Calculated properties

[r2SCAN+U] Pu3HgTl2O12 (P-1): net spin moment with SOC = 1.87 μB per formula unit
[DFT-HSE06] WInO4 (Cmmm): theoretical minimum direct energy gap = 2.13 eV
[r2SCAN+SOC] FeTa2B2 (Cmmm): MAE density = 1.23 MJ/m³, MCA energy = 0.44 meV per magnetic atom
[DFT-r2SCAN] Au3Pd9La (C2/m): spectral width of the hyperbolic regime = 0.00 eV, mean imaginary part of the interband dielectric function from 800 to 2500 nm = 41
[r2SCAN+rVV10] Y6Te2S (C2/m): real part of the relative permittivity at 633 nm = 0.36, imaginary relative permittivity (2nk) at 633 nm = 15
[r2SCAN+rVV10] SnCu2RbCl8 (P-1): total magnetic moment per atom = 0.00 μB/atom
[DFT-r2SCAN] TiVCAs (P63mc): mean imaginary part of the interband dielectric function from 800 to 2500 nm = 44
[DFT-r2SCAN] Pd3B (Imm2): CIELAB lightness L* = 81, color coordinate a* = 2, CIE 1976 b* coordinate = 7, CIE 1976 a,b chroma = 7